First-principles data

tetragonal Ca2Pd in I4/mcm, #140 | PBEsol | C33 63.44 GPa | C44 14.85 GPa | Drude plasma energy ħω_p averaged over directions 3.481 eV | Drude ħω_p (ab-plane component) 3.128 eV | c-axis Drude plasma frequency 4.096 eV | (ρλ)_avg over directions 20.86 10⁻¹⁶ Ω m²
tetragonal Ag2CaGaGe in I4mm, #107 | PBEsol | C33 112.0 GPa | C44 26.78 GPa | Poisson's ratio (Hill) 0.356 | aggregate compressional wave velocity V_P 3.978 km/s | polycrystalline shear wave velocity 1.881 km/s | Debye temperature derived from elastic moduli 232.6 K
tetragonal RuTiZr2 in I4/mmm, #139 | PBEsol | C33 184.6 GPa | C44 65.63 GPa | Poisson's ratio (Hill) 0.298 | aggregate compressional wave velocity V_P 5.372 km/s | polycrystalline shear wave velocity 2.882 km/s | Debye temperature derived from elastic moduli 365.5 K
trigonal Cs2Mg2O7Si2 in P-31m, #162 | PBEsol | C33 254.7 GPa | C44 51.72 GPa | Poisson's ratio (Hill) 0.275 | aggregate compressional wave velocity V_P 6.257 km/s | polycrystalline shear wave velocity 3.485 km/s | Debye temperature derived from elastic moduli 493.8 K